First-principles data

At the RPBE level, Fe_1 on Ni(111) shows a closest Ni separation at the energetically most favourable adsorption site of 2.29 angstrom, a height above the topmost atom of the clean surface at the most stable adsorption site of 1.75 angstrom, a Bader charge at the lowest-energy site of 0.36 e, an adatom spin moment magnitude (Hirshfeld) at the preferred adsorption site of 3.40 μ_B and a hcp versus fcc hollow energy difference, hcp minus fcc of -0.031 eV.
According to transition-state theory on rev-vdW-DF2//r²SCAN+rVV10, the reaction O-SiH(NMe2)2* + N2O → O-Si(NMe2)2(OH)* + N2 (oxidant's insertion; following O-H* + SiH(NMe2)3 → O-SiH(NMe2)2* + HNMe2; the grafted Si is bonded to one O of the surface) on α-cristobalite SiO$_2$(101) terminated by 4.9 non-geminal single silanol groups per nm² (in-plane supercell area 1.63 nm²) (remark: not checked against measurements) has a log10 of the rate constant in s⁻¹ from the adsorbed state at 300 °C of -3.3 and a log10 of the rate constant in s⁻¹ from the adsorbed state at 400 °C of -0.9.
According to PBE0-D3(BJ)//ωB97X-D3(BJ), gaseous Co(acac)2⁺ (quintet, cation of: bis(acetylacetonato)cobalt) (remark: the triplet is spin-contaminated, so the true gap may differ much) has a triplet energy relative to the quintet (without ZPE) of 0.47 eV.
At the RPBE//rev-vdW-DF2 level, N$_2$* on Al-terminated Al$_3$Ta(110) (remark: the same calculation in rev-vdW-DF2 missed its lab check) shows an adsorption energy E$_{ads}$ (negative = bound) of 0.71 eV and a formation energy (reference species: NH$_3$(g), H$_2$(g)) of 2.32 eV.
At the PBEsol level, a perovskite (SrHfO$_3$)_8 cell with 1 H inserted interstitially and Y occupying 1 of the Hf positions (lowest-energy config. found, stress = 0, SG P1, pseudocubic a ≤ b ≤ c, single domain, 0 K, const. strain) (remark: the same calculation in r2SCAN+rVV10 missed its lab check; the cell is polar, so this may be a frozen ferroelectric's response) shows a minimum eigenvalue of the total (electronic + ionic) dielectric tensor of 25.7, an intermediate principal component of the diagonalized static dielectric tensor of 30.5 and a static dielectric constant κ along the highest-permittivity principal axis of 38.2.
At the r²SCAN+rVV10 level, isolated Ca atom on suspended pristine bilayer SiO$_2$ (hexagonal) (TS for passing through the sheet) shows a deformation energy of the sheet of 0.46 eV.
At the LDA on rescaled PBEsol geometries level, the ledge along [010] on the (100)-oriented surface of elemental rhodium (Fm-3m, cubic) (unreconstructed, monatomic height) (remark: not checked against measurements; not resolved from the numerical error) shows a step-step repulsion strength A (energy per length A/w² at step spacing w) of 121 meV Å.
At the r²SCAN level, an O atom (bonded to 4 In; 3.68 Å from the defect) at an O vacancy (charge +2; the missing O was bonded to 2 In and 2 Zn; nearest metals Zn at 2.2 Å, In at 2.4 Å, In at 2.5 Å, Zn at 2.7 Å and Ga at 3.4 Å) in amorphous mixed oxide of indium, gallium and zinc in the atomic proportions 3:1:1 (remark: such values missed their lab check; a learned potential made the glass) shows an oxygen-17 quadrupolar coupling C_Q of -1.77 MHz and an electric field gradient asymmetry parameter of 0.46.
According to scalar-relativistic PBE0, the Kr–Ba pair (neutral atoms, isolated) (lowest-lying state found, measured from the free-atom dissociation limit) (remark: not checked against measurements) has an interatomic potential energy U(r) at r = 0.35 Å of 7871.0 eV, an interatomic potential energy U(r) at r = 0.4 Å of 5394.1 eV, an interatomic potential energy U(r) at r = 0.45 Å of 3834.2 eV, an interatomic potential energy U(r) at r = 0.5 Å of 2830.9 eV, an interatomic potential energy U(r) at r = 0.6 Å of 1648.7 eV and an interatomic potential energy U(r) at r = 0.7 Å of 984.8 eV.
According to r²SCAN, a Bi–C defect pair (BiSi–CSi) in elemental silicon (charge -1, Cs but nearly C3v symmetry, local vibrational mode: the highest of 2) has a harmonic wavenumber ν̃ of 762 cm-1, a harmonic mode frequency ω (64-site supercell, Brillouin zone sampled at one point) of 778 cm-1 and a vibrational frequency in the harmonic approximation with the defect's C labelled as ¹³C rather than ¹²C of 737 cm-1.
At the r²SCAN level, an extra Ru atom in hydrogenated amorphous silicon carbonitride (SiCN:H) with 21% H (charge +4, Fermi level at mid-gap, mean over cells' lowest sites) (remark: not checked against measurements; the glass is a bond-switching model; the guest binds to a flaw of the glass in some cells; the glass settled further in some cells; charge or spin leaves the guest in some cells) shows an insertion energy relative to bulk Ru of 8.04 eV and an insertion energy relative to an isolated Ru atom of 1.77 eV.
According to r²SCAN+rVV10, a restructured, hydroxylated h-La$_2$O$_3$(0001) surface bearing OH, after OH-to-Cl exchange at 7.5 sites per nm² (1.20 nm² slab cell) (remark: a rebuilt layer, which a real surface needn't reach; from a provisional projection) has a mean ICOHP per Cl–La bond, added Cl with 3 La neighbours of -2.47 eV and an avg. Cl-La bond order from ICOBI, added Cl on 3 La of 0.38.